First-principles data

* amorphous SiO<sub>2</sub> with 2.1 OSiMe3 and 2.1 OH groups per nm², recoil ejection of OH from the surface, center-of-mass impulse on OH along the outward normal, with its O atom 4.09 Å below the highest atom and 1 O-Si bond to the substrate, cell area 1.45 nm², T = 0 K: r²SCAN (remark: a learned potential made the glass) length of its O-Si bond to the surface (before the kick) 1.62 Å, O-H bond length within the group (before the kick) 0.97 Å, total Bader charge of the group (before the kick) -0.80 e, Bader charge of the kicked O (before the kick) -1.49 e, mean Bader charge of the Si bonded to it (before the kick) 3.22 e